formula  symmetry  theory  volume [Å³/atom]
KLiCd3S4  R3m  HSEsol  23.5
CsRuO3  P63/mmc  DFT-HSE06  18.6